First-principles data

We ran HSE12s on TaNbSn4 (I422) (+3% biaxial strain in the (110) plane) and found that its cell volume per atom is 23.1 Å³/atom.